First-principles data

Nb substituting for Al in RuAl2 (I4/mmm) (1 in 18) was studied in LDA (remark: doubtful), where its substitution energy E$_{sub}$ equals 1.77 eV.
Within r²SCAN, the (100) facet of Ga$_2$Al$_3$PAs$_4$ (Imm2, No. 44) (film 8.0 angstroms in thickness) is found to have an electron affinity (EA) of 4.07 eV.
Within PBEsol+SOC, tin at the vanadium position (site 2 of 2) in HfV$_2$MoO$_{10}$ (Pmn2$_1$, No. 31) (sublattice concentration 1/4) is found to have a net magnetic moment of the simulation cell (spin only) of 1.003 Bohr magnetons, a highest spin moment of any atom of 0.449 Bohr magnetons and a maximum absolute local orbital moment of 0.002 Bohr magnetons.
Within r²SCAN, ordered Ba$_{0.5}$Sr$_{1.5}$Si$_3$ (Amm2, No. 38) is found to have an avg. distance from Ba to its 7 NNs of 3.404 angstrom.
Nb$_5$W$_4$ (I4/mmm, No. 139) was studied in SevenNet-l3i5 (machine-learned potential), where its arithmetic mean of the Voigt and Reuss shear moduli equals 44.72 GPa, its E$_{VRH}$ equals 125.2 GPa, its single-crystal elastic constant C11 equals 269.5 GPa, its single-crystal elastic constant C12 equals 171.0 GPa, its single-crystal elastic constant C13 equals 180.4 GPa and its single-crystal elastic constant C33 equals 282.6 GPa.
The (110) facet of IrRh$_2$Pt (P4/mmm, No. 123) (film 5.7 angstroms in thickness) was studied in PET-OMAD-S (machine-learned potential), where its surface energy per unit area equals 2.61 J m⁻².
Potassium at the strontium position in ordered Sr$_{0.125}$Ca$_{0.875}$ (Fm-3m, No. 225) (sublattice concentration 1/4) was studied in r²SCAN, where its N(E) within ~0.4 eV of E$_F$ equals 1.098 states/eV per atom.
Within HISS, Hf substituting for Ti (site 1 of 3) in Ti5Ta3C4 (R3m) (1 in 20) is found to have a N(E) within ~0.4 eV of E$_F$ of 0.408 states/eV per atom.
Within r²SCAN+rVV10, Mg$_6$FePd$_5$In$_2$ (P1, No. 1) (near configuration) (remark: doubtful: it includes the strain energy of another functional's geometry) is found to have an E(pair) − E(isolated defects) of -0.170 eV.
BaSr2Ag6 (P6/mmm) was studied in r²SCAN, where its N(E) within ~0.4 eV of E$_F$ equals 0.389 states/eV per atom.
Within HSE06+SOC, vanadium at the tungsten position (next to 5 S and 1 Te) in a sheet of ordered WS$_{1.5}$Te$_{0.5}$ (sublattice concentration 1/12) (remark: doubtful) is found to have a valence band maximum below the vacuum level of 5.95 eV.
A neutral iridium-on-titanium antisite (site 1 of 2) in Ti$_5$TaIr$_2$ (P-4m2, No. 115) (32-site supercell, all Δμ = 0 relative to the elemental phases) was studied in HSE (remark: doubtful: it includes the strain energy of another functional's geometry), where its energy of formation equals -1.32 eV.
Within HSE, Cu$_2$HfSe$_3$ (P2$_1$/m, No. 11) is found to have an optical transition energy (median) of 4.511 eV.
Lead at the aluminum position in Ti$_3$Al (trititanium aluminide) (I4/mmm, No. 139) (sublattice concentration 1/9) was studied in r²SCAN, where its N(E) within ~0.4 eV of E$_F$ equals 1.001 states/eV per atom.
The (11-20) facet of CdAl$_4$Sb$_4$S (R3m, No. 160) (film 8.7 angstroms in thickness) was studied in GGA-PBEsol, where its computed E$_g$ (direct) equals 1.193 eV.
Within PET-OMat-S (machine-learned potential), ordered MgIn$_{0.8}$Al$_{0.2}$ (P4/mmm, No. 123) is found to have a lowest Γ-point phonon frequency excluding acoustic modes (imaginary reported as negative) of 21.70 cm⁻¹.
Within HISS+SOC, MgCdZn3Te5 (Cm) is found to have a computed E$_g$ (direct) of 2.203 eV.
Within LDA, the (100) facet of Sr$_2$MgBi$_2$ (Cmc2$_1$, No. 36) (film 9.7 angstroms in thickness) is found to have an electron affinity (EA) of 3.59 eV.
The (101) facet of Co$_2$CuAl$_3$ (P4/mmm, No. 123) (film 5.4 angstroms in thickness) was studied in r²SCAN (remark: doubtful: the reference from which the result counts may be unsound), where its surface energy per unit area equals 2.25 J m⁻².
Within GGA-PBEsol, Ru substituting for Ge in In2Ge2O7 (Fd-3m) (1 in 8) (remark: doubtful: differences from other cells or methods may come from unequal k-meshes, smearings or other settings) is found to have a highest spin moment of any atom of 1.192 Bohr magnetons.
Copper at the palladium position (next to 7 Ga, 1 Hf and 6 Pd) in HfPd$_3$Ga$_2$ (P-3m1, No. 164) (sublattice concentration 1/18) was studied in r²SCAN, where its N(E) within ~0.4 eV of E$_F$ equals 0.423 states/eV per atom.
The (010) facet of Li$_2$NiO$_3$ (C2/m, No. 12) (film 8.4 angstroms in thickness) was studied in GGA-PBEsol, where its surface energy per unit area equals 2.44 J m⁻².
Within r²SCAN, a neutral copper-site vacancy (site 4 of 5) in SrMgCu$_{10}$ (Pmmm, No. 47) (24-site supercell) is found to have a mean outward relaxation of the nearest neighbours around the defect of -0.021 angstrom and a maximum displacement of a host atom from its unrelaxed position of 0.195 angstrom.
A neutral selenium-site vacancy (next to 1 Sn and 2 Ta) in TaSn$_3$S$_4$Se$_4$ (P2/m, No. 10) (24-site supercell, all Δμ = 0 relative to the elemental phases) was studied in HSE06+D3(BJ) (remark: doubtful: it includes the strain energy of another functional's geometry), where its energy of formation equals 2.03 eV.
Sc$_3$CuO$_6$ (P-1, No. 2) was studied in MACE-MPA-0+D3(BJ) (machine-learned potential), where its elastic-constant Debye temperature T$_D$ equals 606.6 K.
Within r²SCAN+rVV10, LaNiGe (P6$_3$/mmc, No. 194) is found to have a volume of 21.0 Å³/atom.
Within HSE, the (10-10) facet of CaAu$_2$In (P6$_3$/mmc, No. 194) (film 8.1 angstroms in thickness) is found to have a computed E$_{gap}$ of 0.00 eV.
WMo$_3$Se$_6$Te$_2$ (Imm2, No. 44) was studied in HSE, where its computed maximum gap around the Fermi energy equals 1.091 eV and its computed E$_{LUMO}$ − E$_{HOMO}$ equals 1.091 eV.
TiTaNb$_2$Co$_8$ (P3m1, No. 156) was studied in GGA-PBEsol, where its N(E) within ~0.4 eV of E$_F$ equals 1.421 states/eV per atom, its spin polarization near the Fermi level equals -7.23 % and its highest spin moment of any atom equals 0.630 Bohr magnetons.
Silicon at the arsenic position (5-fold site) in La$_2$Pd$_4$GeAs$_3$ (C222, No. 21) (sublattice concentration 1/9) was studied in r²SCAN, where its substitution energy E$_{sub}$ equals 0.13 eV.
Pd substituting for Sn in NiAs-type SnCu (P63/mmc) (25% Pd) was studied in r²SCAN+SOC, where its N(E) within ~0.4 eV of E$_F$ equals 0.426 states/eV per atom.
The (110) facet of Y$_4$RuNi$_3$ (P4/mmm, No. 123) (film 4.7 angstroms in thickness) was studied in HSE (remark: doubtful: it includes the strain energy of another functional's geometry), where its surface energy per unit area equals 1.17 J m⁻².